First-principles data

crystal & symmetry & system & functional & remark & result \\
\hline
K₃ScTa₂O₉ & P3̄m1 & neutral missing O atom (next to 2 Ta), 30-atom simulation cell & optB88-vdW & - & N(E) within ~0.4 eV of EF 0.359 states/eV per atom \\
Cs₄SrCaMg₂Bi₄ & I4̄2m & - & PBEsol & - & formation enthalpy -0.6 eV per atom \\
TaNbMo2C2 & P3m1 & Zr substituting for Ta, 1 in 4 & HSE06 & - & N(E) within ~0.4 eV of EF 0.290 states/eV per atom \\
Zr₃Ti₂O₅ & C2/m & - & r²SCAN & - & V/N 13 Å³/atom \\
LaZnC & C2/m & Cu incorporated on the Zn sublattice, site fraction 1/8 & optB88-vdW & doubtful: it includes the strain energy of another functional's geometry & substitution energy E_sub 0.4 eV \\
Tl₂Ga₂S₃Se & Pm & - & HSE06 & - & theoretical band gap 1.9 eV \\
NaRuBi₂O₆ (001) surface & P2₁/c & slab thickness = 16.0 Å & HISS & not the ground state; doubtful: this k-mesh is coarse for a metal & ionization potential (IP) 5.7 eV \\
LiLaC₂O₆ & C2/c & S incorporated on the O sublattice (site 3 of 3), site fraction 1/24 & HSE06 & - & theoretical largest Eg near the Fermi energy 5.391 eV; theoretical E_gap (HOMO-LUMO) 5.391 eV \\
Mg₂FeGa₃ (101̄0) surface & P6₃/mmc & slab thickness = 13.5 Å & LDA & doubtful: it includes the strain energy of another functional's geometry & surface energy 1.0 J/m2 \\
BaAg2Ge2 & I4/mmm & (100) surface, 4.6 Å film & PBEsol+D3(BJ) & - & N(E) within ~0.2 eV of EF 0.696 states/eV per atom \\
RhCu₃Al₆ & P3m1 & Ga incorporated on the Al sublattice (site 1 of 6), site fraction 1/18 & optB88-vdW & doubtful: it includes the strain energy of another functional's geometry & substitution energy E_sub 0.4 eV \\
SrRuGe₃ (112̄0) surface & P6₃/mmc & slab thickness = 9.2 Å & rev-vdW-DF2 & - & theoretical band gap 0.0 eV \\
Zn2VO4 & Imma & In substituting for Zn (6-fold site), 1 in 8 & PBEsol & - & N(E) within ~0.4 eV of EF 0.377 states/eV per atom; spin polarisation of the electronic states near the Fermi level 84.86 %; M_tot per cell 4.982 μ_B; maximum atom-resolved spin moment 1.002 μ_B \\
L12 TaRh₃ & - & Bi incorporated on the Ta sublattice, site fraction 1/8 & r²SCAN & - & N(E) within ~0.4 eV of EF 0.591 states/eV per atom \\
B2 CaPd (110) surface & - & slab thickness = 12.3 Å & HSE06 & doubtful: it includes the strain energy of another functional's geometry & surface energy 0.7 J/m2 \\
Y₂PtSi & Amm2 & neutral missing Pt atom, 24-atom supercell, elemental reference states & AM05 & doubtful: it includes the strain energy of another functional's geometry & formation energy 2.7 eV \\
Pb8S2TeSe5 & I4/mmm & - & HSE06 & - & mixing energy relative to Pb₄STe₃ and Pb₄SSe₃ in the P4/mmm structure 8.004 meV per atom \\
BiInO₃ (001) surface & Pnma & slab thickness = 11.2 Å & HSE06 & - & theoretical direct gap Eg,dir 3.415 eV \\
KRuS₃ & R3̄m & - & r²SCAN & - & elastic tensor component C44 8.73 GPa; Voigt-Reuss-Hill Poisson ratio ν_VRH 0.303; isotropic aggregate VP 4.046 km s⁻¹; shear sound speed (polycrystalline) 2.150 km s⁻¹; Debye temperature (elastic) 251.8 K \\
Ca₄Au₃Sb & I4/mmm & Pt incorporated on the Au sublattice (14-fold site), site fraction 1/12 & HSE06 & - & substitution energy E_sub 0.0 eV \\
Sr₂Cu & I4/mcm & - & r²SCAN & - & V/N 36 Å³/atom \\
LaAu₃In₄ & P4/mmm & neutral missing In atom, 32-atom simulation cell & r2SCAN+D3(BJ)-ATM & - & N(E) within ~0.4 eV of EF 0.441 states/eV per atom \\
Ti₂NbMo₃N₆ & R3 & B incorporated on the N sublattice (site 1 of 2), site fraction 1/24 & PBEsol & - & substitution energy E_sub 2.3 eV \\
Y4BiTe2S & Imma & - & SevenNet-0 (machine-learned potential) & doubtful: the cell and its end members may not have kept one structure & mixing energy relative to Y₄BiTe₃ and Y₄BiS₃ in the Cmmm structure 74.10 meV per atom \\